First-principles data

crystal; case; functional; remark; log10 of the uptake rate on Mo(110) over that on Si3N4 (250 °C); log10 of the uptake rate on Mo(110) over that on Si3N4 (400 °C)
adsorbate-free Mo(110) against non-crystalline Si3N4 with 4.3 NH2 and 4.3 NH per square nanometre; "initial uptake of MoCl5 after the inhibitor N,N-dimethylaniline (100 Pa; a layer with a one-molecule gap in each cell wherever it stays), precursor supplied at 10 Pa"; transition-state theory on rev-vdW-DF2//r2SCAN+rVV10 (no better than guessing on published processes); "this method missed its lab check on sticking probabilities; first steps on ideal surfaces, not a film's selectivity; one patch of a glass that a learned potential made; the slab has a lower form; this approach missed its lab check on selectivity; uptake on Mo(110) may be too high; uptake on Si3N4 may be too high"; 0.0; 0.5